Computed values

DFT-r2SCAN gives the (110) surface plane of cubic nickel copper phosphide (NiCuP6) [Pn-3] a NH3 adsorption energy (r2SCAN) of -0.92 eV.
DFT-r2SCAN predicts that the (0001) surface of Cu7O4 [R-3m] (slab: large) has a NH3 adsorption energy (r2SCAN) of -1.53 eV.
DFT-r2SCAN gives RhIrCu2B2 [Cc] (slab: large) (remark: −1.32 eV and −1.29 eV on other faces) a NH3 adsorption energy (r2SCAN) of -1.10 eV.
DFT-r2SCAN predicts that rhombohedral silver gold fluoride (Ag2AuF) [R3m] (remark: −0.80 eV on another face) has a NH3 adsorption energy (r2SCAN) of -1.50 eV.
DFT-r2SCAN predicts that Ir9Si5 [P-3m1] (slab: large) (remark: −1.05 eV and −1.19 eV on other faces) has a NH3 adsorption energy (r2SCAN) of -1.26 eV.
DFT-r2SCAN predicts that a trigonal Pd3SiTe5(0001) slab [P31m] has a NH3 adsorption energy (r2SCAN) of -1.04 eV.
DFT-r2SCAN predicts that the (110) surface plane of cubic gadolinium nickel oxide (GdNi7O12) [Im-3] has a NH3 adsorption energy (r2SCAN) of -1.23 eV.